surface reaction CH2C(O)CHC(CH)O(ads) + O(ads) → CH2C(O)CHC(C)O(ads) + OH(ads) on Mo(321) by optB88-vdW//rev-vdW-DF2 (remark: not checked against measurements) -> reaction energy at infinite separation of the adsorbed species 0.13 eV
reaction Ru(C2H5)Cp(CO)2* + H* → Ru(C2H5)(CO)2* + CpH* on Ru(10-15) by RPBE//rev-vdW-DF2 (remark: this method puts whole depositions too far uphill) -> reaction energy at infinite separation of the adsorbed species -1.69 eV
the reaction CH3O* → CH3* + O* on Ir(211) by optB88-vdW//rev-vdW-DF2 (remark: not checked against measurements) -> reaction energy at infinite separation of the adsorbed species -0.63 eV
the reaction cyclo[CH(SiCl2)CHCHCHCH]* → cyclo[CH(SiCl)CHCHCHCH]* + Cl* on Si-terminated C54-TiSi2(111) by rev-vdW-DF2 (remark: not checked against measurements) -> reaction energy at infinite separation of the adsorbed species 0.10 eV